First-principles data

Mn4 Ta3 W1 (Pmmm) by DFT-r2SCAN => second-order elastic constant C44 179 GPa, second-order elastic constant C55 109 GPa, second-order elastic constant C66 107 GPa
Ca2 Ni1 O6 Sb1 (P2₁/m) by r2SCAN+U => ⟨V_Bader⟩(Ca) 11.2 Å³, ⟨V_Bader⟩(Ni) 8.1 Å³, ⟨V_Bader⟩(Sb) 8.6 Å³, ⟨V_Bader⟩(O) 12.6 Å³
C14H4S12 (P-1) by r2SCAN+rVV10 => ⟨V_Bader⟩(C) 10.0 Å³, ⟨V_Bader⟩(H) 5.6 Å³, ⟨V_Bader⟩(S) 24.0 Å³
Fe4 Pd5 Rh1 (C2/m) by DFT-r2SCAN => resistivity–mean free path product along the worst axis 13.9 ×10⁻¹⁶ Ω m², degree of transport spin polarisation 67 %
Na4Zn2SnGe (Amm2) by DFT-HSE06 => computed VBM–CBM gap 0.0 eV
P2 S1 Zr6 (C2/m) by DFT-r2SCAN => Zr-4d N(EF) per eV per Zr atom 0.93, P-3p N(EF) per eV per P atom 0.080, S-3p N(EF) per eV per S atom 0.064
Au1 Ga2 Mg1 (Cmcm) by DFT-r2SCAN => D(EF) with spin-orbit interaction 0.28 per eV per atom
Al3 La2 Zn5 (Ibam) by DFT-r2SCAN => second-order elastic constant C44 60.3 GPa, second-order elastic constant C55 60.6 GPa, second-order elastic constant C66 60.1 GPa
As1 Bi3 Ni18 S16 (I4/mmm) by DFT-r2SCAN => main component Vzz of the EFG tensor at As 5.73 ×10²¹ V/m², EFG asymmetry parameter η at the As site 0.00, magnitude of the As quadrupole coupling constant 43.1 MHz, position of the highest-frequency peak in the arsenic NQR spectrum 21.6 MHz
Cs2KVOF5 (I4mm) by r2SCAN+U => magnetization 0.064 T
double perovskite Sr₂YIrO₆ (Fm3̄m) by DFT-r2SCAN => shear modulus G 61.1 GPa, Young's modulus 162 GPa, Poisson's ratio (μ) 0.33, density 6.57 g cm⁻³, K 155 GPa, Ranganathan–Ostoja-Starzewski anisotropy index 2.1
Au3 Mg1 Pd4 (I4/mmm) by DFT-r2SCAN => electron occupation of the 4d subshell per palladium atom 9.5, barycentre of the filled part of the Pd 4d band referenced to the Fermi energy -2.21 eV, electron occupation of the 5d subshell per gold atom 9.7, barycentre of the filled part of the Au 5d band referenced to the Fermi energy -4.16 eV